Simulation summary

formula; case; theory; remark; result
a vacancy of Zr in free-standing monolayer ZrNCl (β); -; rev-vdW-DF2; -; thermodynamically stable charge state with the Fermi level at mid-gap 0.00 e
amorphous Si2N2O with 1.7 NH2, 3.4 OH and 3.4 NH per nm²; "C atom (in C5HF6O2, which has no bond to the surface; bonded to 3 F and C; one of 2 alike) of reacted hexafluoroacetylacetone (enol) (split into C5HF6O2 (with no bond to the surface) and H (on N)), surface coverage 0.85 nm⁻²"; r2SCAN on r2SCAN+rVV10 geometries; "one small patch, and a learned potential made the glass; the surface is metastable, as it has a lower form; other products may be lower"; "Bader charge on C in the ground state 1.83 e; q_Bader(C) with the core hole (hole charge included) 0.89 e; core-hole-induced increase in the adsorbate's Bader electron count (overestimates CT) 0.07; range of initial-state C 1s core-level shifts among like atoms (max − min) 0.13 eV"
an adatom of H on free-standing monolayer 2H-MoS2; -; r2SCAN+rVV10; -; thermodynamically stable charge state with the Fermi level at mid-gap 1 e
periodic (110) heterostructure of rutile-structured TiO2 and HfO2; repeat unit of 1 then 1 cation planes, zero applied stress, Pm symmetry, ideal rutile parent-cell axes, a ≤ b; PBEsol on r2SCAN+rVV10 geometries; not checked against measurements; "mean Born dynamical charge of oxygen in the a direction -2.73 e; bb component of the Born effective charge tensor averaged over O sites -2.73 e; average Born effective charge of O along the c axis -3.24 e"